Calculated properties

According to HSE06, an As dangling bond (backed by one As, one Ga and one In) with added SH near the interface of Al<sub>2</sub>O<sub>3</sub> on As-terminated In<sub>0.5</sub>Ga<sub>0.5</sub>As(001) (1.3 Å into the In0.5Ga0.5As from interface 2, the lower As-terminated (001) face of In0.5Ga0.5As against Al2O3) (remark: one site in one model; the site was built around H, so may be tight; a lower structure may be missing; the passivant also bonds to other atoms; a nearby site is lower; a lower state of another sort isn't counted; not checked against measurements) has a binding energy (positive if bound) relative to a free SH radical (charge 0 before and after) of 2.08 eV, a binding energy (positive if bound) relative to a free SH radical (Fermi level at the VBM of In0.5Ga0.5As) of 1.91 eV, a binding energy (positive if bound) relative to a free SH radical (Fermi level at mid-gap of In0.5Ga0.5As) of 1.65 eV and a binding energy (positive if bound) relative to a free SH radical (Fermi level at the CBM of In0.5Ga0.5As) of 1.39 eV.